At the r2SCAN ΔSCF on r2SCAN+rVV10 geometries level, a surface Pd atom (bonded to 9 Pd, and to Si of the adsorbate; level with the adsorbate-free surface's top heavy atom; one of 2 alike) beside reacted SiHCl3 (split into Cl3Si (on Pd) and H (on Pd)) on clean Pd(111) (adsorbate coverage of 0.95 per nm²) (remark: its lab check passed, but had no case like this; other products may be lower) shows an E_B(Pd 3d5/2) (E_F = 0, calibrated to one experimental line) of 335.43 eV, a palladium 3d5/2 core-electron binding energy shift (ΔCEBE) from the same level in the substrate of 0.35 eV, an initial-state contribution to the Pd 3d5/2 core-level shift relative to the substrate peak of -0.13 eV and a screening component of the substrate-referenced palladium 3d5/2 binding-energy shift of 0.48 eV.